[DFT (PBEsol)] Cd3SSe2 (I-4m2) (remark: without LO-TO splitting): maximum zone-center phonon frequency (no LO-TO splitting) = 256 cm^-1
[PBEsol+DMFT] TlCoCl3 (P63/mmc), -1.6% biaxial strain in the (10-10) plane: largest screened d-shell local moment in the paramagnetic phase = 2.833 Bohr magnetons, largest unscreened (instantaneous) d-shell local moment = 2.864 Bohr magnetons
[PBEsol on HSE06 bands + SOC] BaSrSi (F-43m): mean mobility of electrons over crystal directions at room temperature = 19.17 cm2/V·s, directionally averaged hole mobility at room temperature = 25.34 cm2/V·s
[MACE-MPA-0+D3(BJ) (machine-learned potential)] BiSb3Te6 (Pm): enthalpy of formation = -0.17 eV atom⁻¹
[PET-OMAD-S (machine-learned potential)] MgPb4TeS3Se (Cm): enthalpy of formation = -0.63 eV atom⁻¹
[DFT (r2SCAN)] LuH2S2Cl (P21/m): lowest Γ-point phonon frequency excluding acoustic modes (imaginary reported as negative) = 66.74 cm^-1
[optB88-vdW] tin monotelluride (SnTe) (P3m1): enthalpy of formation = -0.25 eV atom⁻¹ [expt.: SnTe (NaCl structure (B1), Fm-3m): formation enthalpy = -61.2 kJ/mol (298 K)]
[PET-MAD-S 1.6 (machine-learned potential)] Ag2GeS2Te (Cmc21), +4.5% shear strain between [010] and [001] (remark: without LO-TO splitting): maximum zone-center phonon frequency (no LO-TO splitting) = 377 cm^-1
[DFT (PBEsol)] CsVOBrCl3 (P1), +2% (100) biaxial strain, out-of-plane dimension fixed: strain-induced change in total energy = 1.292 meV per atom, average in-plane stress (tensile positive) = 0.343 GPa
[PBEsol+DMFT] HfMnAu4 (P4/mmm): largest screened d-shell local moment in the paramagnetic phase = 3.905 Bohr magnetons, largest unscreened (instantaneous) d-shell local moment = 3.990 Bohr magnetons
[DFT (LDA)] Cu3Au-type Ni3Sn: lowest Γ-point phonon frequency excluding acoustic modes (imaginary reported as negative) = 148.4 cm^-1
[optB88-vdW] MgZrZn (P4/nmm), biaxially strained by +1.2% in the (001) plane: density of states N(E) averaged over approximately E_F ± 0.2 eV = 0.623 states/eV per atom
[mTASK] Na3GaP2O8 (C2/m): orientationally averaged effective hole mass (harmonic average) = 1.867 m_0
[DFT (r2SCAN)] Ca2SnS3 (Immm) (remark: doubtful: the cell's symmetry or starting geometry may have kept it from a lower structure): orientationally averaged effective hole mass (harmonic average) = 0.295 m_0
[DFT (PBEsol)] Sn2Si (P-3m1): density of states N(E) averaged over approximately E_F ± 0.2 eV = 0.173 states/eV per atom
[DFT (r2SCAN)] rock-salt ZrN (Fm-3m), +1.6% biaxial strain in the (110) plane, other dimensions held: mean nearest-neighbour distance = 2.312 Å, minimum distance from N to its nearest neighbors = 2.312 Å, longest N bond length in the first coordination shell = 2.330 Å
[DFT (r2SCAN)] rock-salt scandium(III) nitride (Fm-3m), biaxially strained by +1.5% in the (110) plane: lowest Γ-point phonon frequency excluding acoustic modes (imaginary reported as negative) = 253.6 cm^-1
[DFT (r2SCAN)] InAl2P2Sb (P3m1): lowest Γ-point phonon frequency excluding acoustic modes (imaginary reported as negative) = 47.30 cm^-1
[DFT (PBEsol)] rock-salt indium monoarsenide (remark: doubtful): electron-phonon resistivity at 300 K = 23.2 μΩ-cm
[hybrid DFT (HSE06)] Pt2CuLi (Pmmm): theoretical energy gap = 0.00 eV
[DFT (r2SCAN)] MgAgZn4Al6 (C2/m): density of states N(E) averaged over approximately E_F ± 0.4 eV = 0.300 states/eV per atom, highest zone-center phonon frequency of the computed cell = 350.1 cm^-1, energy of mixing ΔE_mix (reference states: MgZn2Al3 and AgZn2Al3, both in space group Cmmm) = 0.166 meV per atom
[DFT (PBEsol)] SrMg2Sn2 (I4/mmm): elastic modulus C33 = 74.46 GPa, elastic modulus C44 = 10.62 GPa, polycrystalline Poisson's ratio ν (Hill average) = 0.332, longitudinal acoustic velocity (polycrystalline average) = 3.722 km/s, polycrystalline transverse sound velocity = 1.865 km/s, Debye temperature Θ_D from the average sound velocity = 206.2 K
[BEEF-vdW] Rb2AuCuSe2 (C2/m): theoretical energy gap = 1.51 eV
[DFT (r2SCAN)] Ca3AgMg2 (P4/mmm), lattice parameters set to Ca3AgIn2 values: electron-phonon resistivity at 300 K = 11.3 μΩ-cm